Simulation summary

r2SCAN+rVV10 run on SrF2 (111) deposited on LaAsTe (100) finished: work of separation = 0.443 J/m^2, minimum interfacial distance = 2.60 Å, interfacial dipole shift = -0.334 eV
r2SCAN+rVV10 run on RuAl (100) deposited on SnO2 (110) (remark: this method failed a lab check: work of separation) finished: work of separation = 2.37 J/m^2
r2SCAN+rVV10 with HSE06 band edges run on cubic ZnS (110) on rhombohedral GeTe (11-20) finished: barrier height for holes going from the film to the substrate = -1.73 eV, barrier height for electrons going from the substrate to the film = 0.971 eV
r2SCAN+rVV10 with HSE06 band edges run on SrO (100) covered by LuS (100) (remark: this method failed a lab check: a barrier's change between two metals on one substrate) finished: Schottky barrier Φ_n = -0.172 eV, Schottky barrier Φ_p = 4.95 eV
r2SCAN+rVV10 run on BaF2 (110) deposited on ScVO4 (100) finished: work of separation = 0.744 J/m^2, minimum interfacial distance = 2.01 Å, interfacial dipole shift = -2.34 eV
r2SCAN+rVV10 run on ScNbO4 (110) deposited on cubic CdS (110) finished: work of separation = 0.475 J/m^2, minimum interfacial distance = 2.25 Å, interfacial dipole shift = -0.287 eV
r2SCAN with HSE06 band edges run on Ti5Si3/Si (001) metal-semiconductor junction (remark: this method failed a lab check: a barrier's change between two nitrides or other such compounds on Si or Ge) finished: Schottky barrier Φ_n = 0.264 eV, Schottky barrier Φ_p = 0.855 eV
r2SCAN+rVV10 run on Na2S (110) deposited on CdTe (110) finished: work of separation = 0.800 J/m^2, minimum interfacial distance = 2.60 Å, interfacial dipole shift = -1.57 eV
r2SCAN+rVV10 with HSE06 band edges run on CuInS2 (110) on Si3Ge (112) [diamond structure (110)] finished: barrier height for holes going from the film to the substrate = -0.760 eV, barrier height for electrons going from the substrate to the film = -0.397 eV
r2SCAN run on Ni3P (space group I-4, no. 82) finished: shear modulus = 63 GPa, elastic modulus = 173 GPa
r2SCAN+rVV10 run on P21/m HfTe3(001) on R-3c InF3(01-12) finished: minimum interfacial distance = 2.79 Å, interfacial dipole shift = -0.115 eV
r2SCAN+rVV10 with HSE06 band edges run on vertical PtS2/MoxW1−xSe2 (x = 0.25) heterostructure of monolayers (remark: this method failed a lab check: barrier for holes) finished: barrier height for holes going from the bottom layer to the top layer = 1.48 eV
r2SCAN+rVV10 with HSE06 band edges run on DyNiSb (100) on cubic SrZrO3 (100) (remark: 4f levels left out) finished: barrier height for holes going from the film to the substrate = 3.60 eV, barrier height for electrons going from the substrate to the film = -0.816 eV
r2SCAN+rVV10 run on NaF (100) deposited on cubic SrZrO3 (100) finished: work of separation = 0.749 J/m^2, minimum interfacial distance = 2.25 Å, interfacial dipole shift = -0.751 eV
r2SCAN run on MgZr3N (space group Pm-3m, no. 221) finished: heat of formation = -0.80 eV per atom
r2SCAN+rVV10 with HSE06 band edges run on LiCl (100) on CdP2 (010), lattice match 2 finished: barrier height for holes going from the film to the substrate = -4.09 eV, barrier height for electrons going from the substrate to the film = 1.68 eV
r2SCAN+rVV10 run on Fm-3m ZrC(100) on R3m GeTe(11-20) finished: minimum interfacial distance = 1.97 Å, interfacial dipole shift = -0.713 eV
r2SCAN+rVV10 run on MgB7 (011) deposited on trigonal GeO2 (10-10) finished: minimum interfacial distance = 1.41 Å, interfacial dipole shift = 0.0222 eV
r2SCAN+rVV10 run on P63/mmc V2AlC(0001) on P63mc GaN(11-20) finished: minimum interfacial distance = 2.18 Å, interfacial dipole shift = 1.20 eV
r2SCAN+rVV10 run on Cs (111) deposited on Sr (0001) finished: work of separation = 0.354 J/m^2, minimum interfacial distance = 4.55 Å, contact potential difference Φ(film) − Φ(substrate) = -0.789 eV
r2SCAN+rVV10 with HSE06 band edges run on BiCuS2 (001) on GeSe (100) finished: barrier height for holes going from the film to the substrate = -0.712 eV, barrier height for electrons going from the substrate to the film = -0.842 eV
r2SCAN+rVV10 run on Fm-3m NaCl(100) on P21/m HfSe3(001) finished: work of separation = 0.218 J/m^2, minimum interfacial distance = 3.37 Å, interfacial dipole shift = 0.0519 eV
HSE06 + spin-orbit coupling run on In0.5Ga0.5As/In0.25Al0.75As0.875Sb0.125 on InP(001) finished: barrier height for electrons going from the first layer to the second layer = 0.799 eV, barrier height for holes going from the first layer to the second layer = 0.204 eV, theoretical bandgap of the first layer = 0.652 eV, theoretical bandgap of the second layer = 1.66 eV
r2SCAN+rVV10 run on MgCl2 (0001) deposited on As2Te3 (001), lattice match 2 finished: work of separation = 0.180 J/m^2, minimum interfacial distance = 3.51 Å, interfacial dipole shift = -0.106 eV